Calculations on Mn6Fe3Co2Ge [Cmmm] with DFT-r2SCAN (remark: doubtful: it includes the strain energy of another functional's geometry) yield an energy of mixing from Mn6Co5Ge and Mn6Fe5Ge in the Cmmm structure of -4.450 meV/atom.